{"compound": "cubic boron nitride", "system": "+3% axial strain in the [111] direction", "method": "HSE06", "calculated band gap [eV]": 5.84, "expt.": "unstrained BN (cubic, F-43m): band gap = 6.4 eV"}
{"compound": "Ge3Si", "space_group": "C2/m", "system": "+1.6% biaxial strain in the (100) plane", "method": "Tersoff (force field)", "remark": "without LO-TO splitting", "top optical phonon [cm⁻¹]": 464}
{"compound": "barium titanium tin oxide Ba2TiSnO6", "space_group": "P4/mmm, No. 123", "system": "biaxial ε∥ = +1%, (001) plane", "method": "PBEsol", "energy relative to the unstrained cell [meV/atom]": 2.650, "mean in-plane stress, positive in tension [GPa]": 3.116}
{"compound": "TaWMo2Se8", "space_group": "Cm", "method": "PBE+D3(BJ)", "remark": "doubtful", "density of states within about 0.4 eV of the Fermi level [states/eV per atom]": 0.273}
{"compound": "Sr3RbAsSe2", "space_group": "P4/mmm, No. 123", "method": "PET-OMat-S (machine-learned potential)", "elastic constant C44 [GPa]": 11.20, "Poisson's ratio (Hill average)": 0.268, "longitudinal speed of sound in a polycrystal [km/s]": 3.635, "transverse speed of sound in a polycrystal [km/s]": 2.045, "elastic Debye temperature [K]": 202.1}
{"compound": "In2TeS", "space_group": "Ima2, No. 46", "system": "pressurized to 1 GPa", "method": "r²SCAN", "longest distance from Te to its first shell of neighbours [Å]": 2.816, "change in volume [%]": -3.764}
{"compound": "zirconium tetrabromide", "space_group": "P2/c, No. 13", "system": "biaxial ε∥ = +1.5%, (001) plane", "method": "HSE06@PBE", "calculated band gap [eV]": 4.21}
{"compound": "Zn3P2O8", "space_group": "C2/c", "system": "+2.4% uniaxial strain along [010]", "method": "PET-OMat-S (machine-learned potential)", "energy relative to the unstrained cell [meV/atom]": 1.620, "uniaxial stress, positive in tension [GPa]": 1.615}